At the GGA-PBEsol level, a neutral As vacancy (site 2 of 5) in In4Al2PAs5 (space group P3m1) (36-atom cell, from the pure elements) (remark: doubtful) shows an E_f of 3.31 eV.
At the HSE06+D3(BJ) level, a neutral Br vacancy (next to 1 Ca and 2 Hg) in Ca2HgBr6 (calcium mercury bromide) (space group C2/m, monoclinic) (27-atom cell, from the pure elements) (remark: doubtful: it includes the strain energy of another functional's geometry) shows an E_f of 3.13 eV.